DFT-PBEsol run on cubic Heusler Mn3Ga (remark: not the ground state) finished: atomic volume = 11.3 A^3/atom